First-principles data

We ran DFT-PBE on tetragonal CoAl<sub>3</sub> (space group P4/mmm) and found that its compression modulus is 106 GPa.